## hexagonal scandium silicide Sc<sub>2</sub>Si (space group P6<sub>3</sub>/mmc)
PET-OMAD-S (machine-learned potential) results
remark: without LO-TO splitting
ω<sub>max</sub>(Γ): 321 cm^-1